Computed values

HSE gives an O substitutional on P in ordered Ga0.25Al0.75P [P-43m, No. 215] a charge-state transition level (+/0) referenced to the VBM of 1.69 eV, a charge-state transition level (+/0) under the CBM of 0.62 eV, a charge-state transition level (0/−) referenced to the VBM of 1.84 eV and a charge-state transition level (0/−) under the CBM of 0.47 eV.